{"compound": "the second transition state in the aqueous cleavage of the Si-Si bond of SiF3-Si(OH)3 (a cluster model of silicon) by water", "system": "3 further explicit waters, in pure water, associative path; at this point: Si-Si breaks and H transfer", "method": "ωB97M-V/SMD//B3LYP-D4", "Si-Si WBO (bond to leaving group)": 0.18, "charge of the central Si in Knizia's intrinsic atomic orbital scheme [e]": 2.05, "IAO charge on the leaving Si [e]": 0.94}
{"compound": "4H-SiC", "space_group": "P63mc", "system": "Mg on Si's site next to O on C's site, 4H polytype, charge 0, on the Si site with 4 C at 1.88 to 1.89 Å and the C site with 4 Si at 1.88 to 1.90 Å, atom: O with 3 Si at 1.91 to 1.92 Å and 1 Mg at 2.12 Å, part of the defect", "method": "DFT (r2SCAN)", "ground-state q_Bader(O) [e]": -1.69}
{"compound": "a free-standing (0001) film of 3 cation layers cut from wurtzite (P63mc) GaN", "system": "2×2 cell, with 3 × (OH⁻ added on the positive face and H⁺ added on the negative face) per 35 Å² cell", "method": "HSE06 on r2SCAN+rVV10 geometries", "remark": "this method missed its lab check; sensitive to the arrangement of H; the k-mesh can miss a band edge", "IP (bulk VBM, P⁺ surface) [eV]": 5.42}
{"compound": "van der Waals heterostructure of monolayer GaSe on polar monolayer Al2Se3 (α-In2Se3 structure)", "system": "commensurate 1×1/1×1 heterobilayer, strain applied to the polar layer, whose dipole points at GaSe on its 4-fold coordinated face", "method": "optB86b-vdW", "remark": "not checked against measurements", "conduction band edge difference (GaSe minus polar layer) [eV]": -0.781, "conduction band minimum of GaSe relative to the vacuum level below the polar layer [eV]": -5.673}